Computed values

Crystal, Symmetry, Case, Method, Remark, Result, experiment
Ti3NiSi4, Pm, "ε_[001] = +1.5%, uniaxial", DFT-PBE, -, DOS near E_F (about ±0.2 eV) 0.608 states/eV per atom; energy relative to the unstrained structure 0.430 meV atom⁻¹; uniaxial tensile stress (negative in compression) 0.491 GPa, -
TaWC, P3m1, on the lattice of HfWC, DFT-PBEsol, -, DOS near E_F (about ±0.2 eV) 0.362 states/eV per atom; average Fermi velocity 6.537 10⁵ m/s; isotropic shear modulus μ (Hill approximation) 136.8 GPa; Young's modulus (Voigt–Reuss–Hill average) 338.0 GPa; elastic stiffness constant C11 450.6 GPa; elastic stiffness constant C12 93.20 GPa, -
FePd, R-3m, -, DFT-PBE, -, DOS near E_F (about ±0.2 eV) 0.932 states/eV per atom; electron spin polarization in an energy window around E_F -68.51 %; largest single-site spin moment (m_max) 2.920 Bohr magnetons, "FePd (P4/mmm): ordered moment = 2.9 μB (for Fe, neutron diffraction)"
RuCuAl2, P4/mmm, -, DFT-PBE, -, DOS near E_F (about ±0.2 eV) 0.298 states/eV per atom; average Fermi velocity 6.607 10⁵ m/s, -
CrFeB8, P2/m, under biaxial strain of -1.2% in the (001) plane, DFT-PBE, "doubtful: the average over energy may be far from the value at the Fermi level itself, and can even change the other way", DOS near E_F (about ±0.2 eV) 0.191 states/eV per atom, -
AuIn2Sn2Sb, R3m, -, TPSS, -, DOS near E_F (about ±0.2 eV) 0.411 states/eV per atom, -
SnMoS2Se2, P3m1, under biaxial strain of +1.6% in the (0001) plane, r2SCAN+rVV10, -, DOS near E_F (about ±0.2 eV) 0.150 states/eV per atom, -
WC, P6_3mc, -, DFT-PBEsol, -, DOS near E_F (about ±0.2 eV) 0.233 states/eV per atom, -
Ti3VSi2Ge2, Pmmm, under biaxial strain of -0.8% in the (001) plane, DFT-r2SCAN, "doubtful: the average over energy may be far from the value at the Fermi level itself, and can even change the other way", DOS near E_F (about ±0.2 eV) 0.585 states/eV per atom, -
TaNbCo6, P4/mmm, -, DFT (LDA), -, DOS near E_F (about ±0.2 eV) 1.044 states/eV per atom, -
HfVSiGe, Pmm2, at the lattice parameters of TiVSiGe, BLYP, -, DOS near E_F (about ±0.2 eV) 0.734 states/eV per atom, -
NbMoTe4, P-6m2, under biaxial strain of +2.4% in the (0001) plane, DFT-PBE, -, DOS near E_F (about ±0.2 eV) 0.525 states/eV per atom, -
Bi3Sb2Te5, R-3m, "+2% uniaxial strain along [0001], other dimensions held", DFT-PBEsol, -, DOS near E_F (about ±0.2 eV) 0.586 states/eV per atom; energy relative to the unstrained structure 2.056 meV atom⁻¹; uniaxial tensile stress (negative in compression) 0.933 GPa, -
NbTiSi4, F222, at the lattice parameters of HfTiSi4, DFT-PBEsol, -, DOS near E_F (about ±0.2 eV) 0.269 states/eV per atom, -
Pt3Fe3Co2, P-4m2, -, DFT-PBEsol, -, DOS near E_F (about ±0.2 eV) 0.918 states/eV per atom; electron spin polarization in an energy window around E_F -45.03 %; largest single-site spin moment (m_max) 2.807 Bohr magnetons, -
ReSeTe, P-6m2, on the lattice of WSeTe, DFT (LDA), -, DOS near E_F (about ±0.2 eV) 0.969 states/eV per atom; largest single-site spin moment (m_max) 0.000 Bohr magnetons, -